DFT results

DFT (LDA) gives FeCo<sub>2</sub>Ni<sub>3</sub> in P2/m a density of electronic states g(E) within roughly 0.2 eV on either side of the Fermi level of 1.105 states/eV per atom, a spin polarization ratio near the Fermi energy of -60.01 % and a maximum local spin moment of 2.387 Bohr magnetons.

PET-OMat-S+D3(BJ) (machine-learned potential) gives Cu<sub>2</sub>ZnSnSe<sub>4</sub> in I-42m (-1.2% biaxial strain in the (001) plane) an energy relative to the unstrained structure of 1.404 meV/atom and a mean in-plane normal stress in the tension-positive convention of -0.821 GPa.

LDA (VWN) gives Sr<sub>2</sub>FePtO<sub>6</sub> in P4/mmm a density of electronic states g(E) within roughly 0.2 eV on either side of the Fermi level of 0.518 states/eV per atom, a spin polarization ratio near the Fermi energy of -21.23 % and a maximum local spin moment of 2.943 Bohr magnetons.

DFT-PBE predicts that half-Heusler YPdBi (+2% uniaxial strain along [110]) (remark: without LO-TO splitting) has a highest Γ-point phonon frequency of 152 cm^-1.

HSE06@PBE predicts that Rb<sub>2</sub>TaNbO<sub>6</sub> in P4/mmm has a calculated E<sub>g</sub> of 3.42 eV.

DFT (LDA) gives Sc2Ge2Te5 in P-3m1 a calculated E<sub>g</sub> of 0.63 eV.

EAM (force field) predicts that Co<sub>3</sub>Pd<sub>4</sub>Ni<sub>3</sub> in Cm (-2.4% uniaxial strain along [100], other dimensions held) has an energy relative to the unstrained structure of 4.887 meV/atom and a σ (uniaxial, tension positive) of -5.199 GPa.

r2SCAN+rVV10 predicts that AsScSe<sub>2</sub>Te in R3m has a calculated direct band gap of 0.475 eV.

DFT-PBEsol gives TiZrGeSi<sub>3</sub> in C222 a cell volume per atom of 15.5 Å3/atom.

vdW-DF predicts that Rb<sub>2</sub>AgSbO<sub>4</sub> in P2<sub>1</sub>/m (on the lattice of Rb2AgAsO4) has a calculated direct band gap of 1.041 eV.

DFT-PBE gives CoNi2Cu in C2/m (+1% biaxial strain in the (001) plane) a calculated E<sub>g</sub> of 0.00 eV.

DFT-PBE predicts that In4GaSb5 in R3m (at 3 GPa) has a relative volume variation of -6.519 %.